Simulation summary

r2SCAN+rVV10 on r2SCAN geometries gives cleavage through a sheet of Re on Mo sites in the (001) plane of MoSi₂ [I4/mmm] (C11b structure, Re sheet of 2.44 nm⁻² or 1 per 4 primitive surface cells, uncharged cell, fracture plane between atomic layers spaced 1.33 Å, Si outermost on each face) (remark: not checked against measurements) a change in relaxed work of separation per Re atom (bulk-to-surface segregation energy, negative if embrittling) of -0.14 eV, a relative change in relaxed W_sep vs. the pure crystal of -1.0 % and an energy per unit cross-sectional area to cleave into two relaxed surfaces of 5.42 J/m².